Simulation summary

* Pb$_{4}$Sn$_{3}$S$_{7}$ (Imm2), ε_[100] = -4.5%, uniaxial: HSE12 energy relative to the unstrained structure 15.14 meV/atom, uniaxial stress (tension positive) -3.658 GPa
* hafnium(II) oxide (P$\bar{6}$2m), ε_[11$\bar{2}$0] = -1%, uniaxial: MACE-MPA-0 (machine-learned potential) energy relative to the unstrained structure 0.365 meV/atom, uniaxial stress (tension positive) -0.901 GPa
* BC8 elemental silicon, ε_[001] = +1.2%, uniaxial: HISS energy relative to the unstrained structure 1.486 meV/atom, uniaxial stress (tension positive) 2.271 GPa
* NbVRu$_{4}$Zn$_{2}$ (P4/mmm), ε_[110] = -1%, uniaxial: PET-OMAD-S (machine-learned potential) energy relative to the unstrained structure 1.332 meV/atom, uniaxial stress (tension positive) -3.087 GPa
* TiTa4Fe5 (P4/mmm), +1.2% biaxial strain in the (001) plane: EAM (force field) energy relative to the unstrained structure 1.403 meV/atom, mean in-plane stress σ$_{∥}$ (positive = tensile) 1.402 GPa
* Ca$_{2}$TiSnPN$_{3}$ (Pm), (001) in-plane biaxial strain of -2.4%: PET-OMAD-S (machine-learned potential) energy relative to the unstrained structure 11.58 meV/atom, mean in-plane stress σ$_{∥}$ (positive = tensile) -5.370 GPa
* Cd$_{2}$As$_{3}$I (C2/c), (010) in-plane biaxial strain of -1%: PET-OMAD-S+D3(BJ) (machine-learned potential) energy relative to the unstrained structure 0.954 meV/atom, mean in-plane stress σ$_{∥}$ (positive = tensile) -0.624 GPa
* Pb4Ge3Sn (Cmm2), +3% biaxial strain in the (100) plane: PET-OMat-S (machine-learned potential) (remark: doubtful: it relaxed to a cell whose proportions differ from the given one's by over 8%) energy relative to the unstrained structure 9.788 meV/atom, mean in-plane stress σ$_{∥}$ (positive = tensile) 1.451 GPa
* 4H-SnS2 (P63mc), -1% uniaxial strain along [11-20]: MACE-MPA-0+D3(BJ) (machine-learned potential) energy relative to the unstrained structure 0.874 meV/atom, uniaxial stress (tension positive) -1.271 GPa
* TaNb6 (I4/mmm), +2.4% biaxial strain in the (001) plane, other dimensions held: DFT-HSE06 energy relative to the unstrained structure 24.07 meV/atom, mean in-plane stress σ$_{∥}$ (positive = tensile) 8.654 GPa
* Hf$_{2}$Ni$_{3}$CuGa$_{2}$ (P3m1), ε_[0001] = +1.5%, uniaxial: PET-OMat-S (machine-learned potential) energy relative to the unstrained structure 1.750 meV/atom, uniaxial stress (tension positive) 2.548 GPa
* Zr$_{3}$Pd$_{5}$ (P4/mmm), ε_[110] = +0.75%, uniaxial: PET-OMat-S (machine-learned potential) energy relative to the unstrained structure 0.596 meV/atom, uniaxial stress (tension positive) 1.440 GPa
* Zr3TiCo4Ge4 (Pm), +0.8% uniaxial strain along [100]: MACE-MPA-0 (machine-learned potential) energy relative to the unstrained structure 0.529 meV/atom, uniaxial stress (tension positive) 1.363 GPa
* Mg$_{2}$ZrPbO$_{6}$ (R3), (0001) in-plane biaxial strain of +2%: SCAN energy relative to the unstrained structure 8.994 meV/atom, mean in-plane stress σ$_{∥}$ (positive = tensile) 6.248 GPa
* ordered Cd$_{0.5}$Hg$_{0.5}$S$_{0.5}$Se$_{0.5}$ (P3m1), (0001) in-plane biaxial strain of -1.6%: DFT-r2SCAN energy relative to the unstrained structure 4.045 meV/atom, mean in-plane stress σ$_{∥}$ (positive = tensile) -1.395 GPa
* Zn$_{6}$S$_{3}$Se$_{2}$Te (R3m), +1.5% [0001]/[1$\bar{1}$00] shear strain: Stillinger-Weber (force field) energy relative to the unstrained structure 0.457 meV/atom, shear stress τ 0.445 GPa
* TlVF8 (Amm2), +1% uniaxial strain along [001]: DFT-PBEsol energy relative to the unstrained structure 0.031 meV/atom, uniaxial stress (tension positive) 0.256 GPa
* Mo$_{2}$CoPtAl$_{8}$ (R3), (10$\bar{1}$0)-plane biaxial strain: -4.5%, cell clamped out of plane: PET-OMat-S (machine-learned potential) energy relative to the unstrained structure 74.31 meV/atom, mean in-plane stress σ$_{∥}$ (positive = tensile) -19.60 GPa
* Cd3Mg3S2Se4 (P3m1), -3% uniaxial strain along [11-20]: PET-OMAD-S (machine-learned potential) energy relative to the unstrained structure 3.111 meV/atom, uniaxial stress (tension positive) -1.304 GPa
* C$_{10}$H$_{4}$Bi$_{2}$S$_{2}$ (P2$_{1}$/c), (001)-plane biaxial strain: +2%, cell clamped out of plane: HSE06+D3(BJ) energy relative to the unstrained structure 2.559 meV/atom, mean in-plane stress σ$_{∥}$ (positive = tensile) 1.401 GPa
* MoPd4Ag (Pmmm), +1.2% biaxial strain in the (010) plane: PET-OMAD-S (machine-learned potential) energy relative to the unstrained structure 2.977 meV/atom, mean in-plane stress σ$_{∥}$ (positive = tensile) 2.609 GPa
* Pt$_{5}$LiAg$_{2}$ (I4/mmm), (001) in-plane biaxial strain of +3%: DFT-r2SCAN (remark: doubtful) energy relative to the unstrained structure 18.36 meV/atom
* ordered Ba$_{0.75}$Sr$_{0.25}$CuO$_{2}$ (Cm), (010) in-plane biaxial strain of +3%: MACE-MPA-0 (machine-learned potential) energy relative to the unstrained structure 13.88 meV/atom, mean in-plane stress σ$_{∥}$ (positive = tensile) 4.232 GPa
* double perovskite MgLa$_{2}$GeO$_{6}$, (0001) in-plane biaxial strain of -1%: MACE-MPA-0 (machine-learned potential) energy relative to the unstrained structure 2.414 meV/atom, mean in-plane stress σ$_{∥}$ (positive = tensile) -3.261 GPa
* NaCaLuH6 (P-6), +0.8% biaxial strain in the (11-20) plane: BEEF-vdW energy relative to the unstrained structure 0.431 meV/atom, mean in-plane stress σ$_{∥}$ (positive = tensile) 0.870 GPa
* Ca$_{2}$Ir$_{3}$As$_{4}$ (P4mm), uniaxially strained by +1.5% along [001], zero transverse strain: DFT-r2SCAN energy relative to the unstrained structure 1.823 meV/atom, uniaxial stress (tension positive) 2.059 GPa
* ordered Al$_{0.5}$In$_{0.5}$Bi$_{2}$Se$_{4}$ (P2/m), ε_[100] = -1%, uniaxial: CHGNet 0.3.0 (machine-learned potential) energy relative to the unstrained structure 0.165 meV/atom, uniaxial stress (tension positive) -0.203 GPa
* auric chloride (P2$_{1}$/c), ε_[100] = -1.5%, uniaxial: PET-MAD-S 1.6+D3(BJ) (machine-learned potential) energy relative to the unstrained structure 0.492 meV/atom, uniaxial stress (tension positive) -0.450 GPa
* Zr$_{4}$Fe$_{7}$Ge$_{6}$ (Im$\bar{3}$m), (001) in-plane biaxial strain of +4.5%: PET-OMat-S (machine-learned potential) energy relative to the unstrained structure 39.70 meV/atom, mean in-plane stress σ$_{∥}$ (positive = tensile) 9.130 GPa
* ordered Ge$_{0.75}$Si$_{0.25}$ (P2$_{1}$/m), (001)-plane biaxial strain: +2%, cell clamped out of plane: CHGNet 0.3.0 (machine-learned potential) energy relative to the unstrained structure 5.490 meV/atom, mean in-plane stress σ$_{∥}$ (positive = tensile) 1.871 GPa
* Ta8Co (I4/mmm), -1% biaxial strain in the (001) plane: EAM (force field) energy relative to the unstrained structure 1.789 meV/atom, mean in-plane stress σ$_{∥}$ (positive = tensile) -1.649 GPa
* Ti$_{2}$CoNiSi$_{2}$ (R3m), (0001) in-plane biaxial strain of +2%: DFT-PBEsol energy relative to the unstrained structure 6.603 meV/atom, mean in-plane stress σ$_{∥}$ (positive = tensile) 3.650 GPa